Computed values

Y3Si6N11 (P4bm) by r²SCAN (remark: without LO-TO splitting) -> highest Γ-point phonon frequency 1194 1/cm